MS-PBEl gives Pb4O2SBr2 (C2/m) a me* of 0.30 m₀.
TASK predicts that Ag₂PbSiS₂Se₂ (Fmm2, orthorhombic) has a me* of 0.39 m₀.
DFT-LDA gives Be₂AgGaSe₄ (I4̄2m, tetragonal) a me* of 0.15 m₀.
GGA-PBEsol predicts that Cs₂RbInF₆ (R3̄, rhombohedral) has a me* of 0.51 m₀.